DFT results

CdGa$_{2}$Se$_{4}$ in R3, No. 146
functional: r²SCAN with spin-orbit coupling
split-off energy of the valence edge in r2SCAN: 0.353 eV
spin splitting at the valence edge in r2SCAN: 0.000 meV
linear coefficient of the valence edge's spin splitting in r2SCAN: 0.07 eV Å
share of Rashba's pattern in the valence edge's spins in r2SCAN: 95 %
share of the valence edge's spins on one axis in r2SCAN: 50 %

zinc-blende GaAs in F-43m
functional: r²SCAN with spin-orbit coupling
split-off energy of the valence edge in r2SCAN: 0.326 eV
spin splitting at the valence edge in r2SCAN: 0.000 meV
spin splitting at the conduction edge in r2SCAN: 0.000 meV
linear coefficient of the conduction edge's spin splitting in r2SCAN: 0.00 eV Å
share of Rashba's pattern in the conduction edge's spins in r2SCAN: 0.00 %